crystal; system; method; remark; ⁷¹Ga NMR quadrupolar coupling parameter C_Q [MHz]
amorphous InGaZnO4 (cooled at 3 K/ps); "Ga atom (bonded to 4 O; 3.96 Å from the defect) at an O vacancy (charge 0; the missing O was bonded to 3 In and 1 Zn; nearest metals Zn at 1.7 Å, In at 1.8 Å, In at 2.6 Å, In at 3.1 Å and In at 3.3 Å)"; HSE06 on r2SCAN geometries; "such values missed their lab check; a learned potential made the glass"; -14.8